Task: estimate the r2SCAN+rVV10//rev-vdW-DF2 result for cyclo[C(CHCH2)CHCHCHCH](ads) + O(ads) → cyclo[C(CHCH)CHCHCHCH](ads) + OH(ads) on Ru(0001) (remark: the same calculation in rev-vdW-DF2 missed its lab check).
Answer: ΔE‡ from the separately adsorbed reactants 1.76 eV

Q: What does r2SCAN+rVV10//rev-vdW-DF2 give for the bimolecular surface reaction of Al(CH3)3 and MoO2Br2 adsorbates to Al(CH3)3Br and MoO2Br adsorbates on the (111) face of molybdenum (remark: the same calculation in rev-vdW-DF2 missed its lab check; close to its periodic image, so may depend on the cell's size; a much lower path may exist; only an estimate, as no saddle converged; further bonds break past the saddle)?
A: The ΔE‡ from the separately adsorbed reactants is 2.66 eV.